We ran MACE-MPA-0+D3(BJ) (machine-learned potential) on SrSc2TiO6 (Imm2, orthorhombic) and found that its lowest zone-center optical phonon frequency (negative if imaginary) is 95.97 cm^-1.
When ZrGe3O8 (P2/m) is calculated with MACE-MPA-0 (machine-learned potential), the lowest zone-center optical phonon frequency (negative if imaginary) is 124.6 cm^-1.